DFT results

## orthorhombic CaSr<sub>3</sub>S<sub>4</sub> (Cmmm, No. 65), temperature: 300
PET-OMAD, anharmonic (SCPH), on a structure that the potential relaxed and DFT didn't results
σ^A (300 K, SCPH, MLIP, no zero-point motion): 0.22